Calculated properties

HfTi2Rh4In (C2/m) was studied in DFT-PBEsol (remark: doubtful: the cell and its end members may not have kept one structure), where its Hf3Rh4In–Ti3Rh4In mixing energy (R-3m endmembers as reference) equals 15.3 meV atom⁻¹.
monoclinic HfTi5Rh8In2 (P2/m) was studied in DFT-PBEsol (remark: doubtful: the cell and its end members may not have kept one structure), where its Hf3Rh4In–Ti3Rh4In mixing energy (R-3m endmembers as reference) equals 5.407 meV atom⁻¹.